First-principles data

compound & case & method & remark & O K-edge absorption cross section at the 1st of 3 peaks [Mb] & O K-edge absorption cross section at the 2nd of 3 peaks [Mb] & peak absorption cross section σ_peak at the oxygen K edge (3rd peak out of 3) [Mb] \\
\hline
amorphous InGaZnO₄ & O atom (neighbours In at 2.10 Å (which has 5 O), In at 2.12 Å (5 O), In at 2.13 Å (5 O); 2.85 Å from the defect) at an O vacancy (charge +2; the missing O was bonded to 1 In, 1 Ga and 1 Zn; nearest metals Zn at 2.3 Å, In at 2.6 Å, Ga at 2.7 Å, Zn at 3.2 Å and In at 3.4 Å), broadening of 1 eV, energy axis shifted so the ZnO peak matches experiment & r2SCAN with half a core hole & not checked against measurements; a learned potential made the glass & 1.43 & 0.61 & 0.58 \\